Calculated properties

We ran r2SCAN on orthorhombic AlTa3O8 (Cmmm) and found that its volume is 11.0 Å³ per atom.
We ran r2SCAN on Na4W5O16 (I4/mmm) and found that its volume is 12.0 Å³ per atom.
We ran r2SCAN on trigonal Mg3Cd3Bi4 (P3m1) and found that its volume is 28.4 Å³ per atom.
When CrSnF4 (I4/mcm) is calculated with r2SCAN+U, the volume is 14.7 Å³ per atom.
We ran r2SCAN on monoclinic Hg3Te2 (P21) and found that its volume is 35.0 Å³ per atom.
When Na2Si(BO3)2 (R-3) is calculated with r2SCAN+rVV10, the volume is 9.1 Å³ per atom.
We ran r2SCAN+rVV10 on tetragonal CsAg2Bi (I41/amd) and found that its volume is 39.4 Å³ per atom.
We ran r2SCAN+rVV10 on cubic CsRbPd2F6 (Fm-3m) and found that its volume is 16.0 Å³ per atom.
When cubic SmNi4In (F-43m) is calculated with r2SCAN, the volume is 14.5 Å³ per atom.
We ran PBE on cubic Cs2AuSb (Fm-3m) and found that its volume is 46.7 Å³ per atom.
We ran r2SCAN on orthorhombic U3CS (Cmcm) and found that its volume is 18.3 Å³ per atom.
When monoclinic K2AgRhF6 (Cc) is calculated with r2SCAN, the volume is 15.8 Å³ per atom.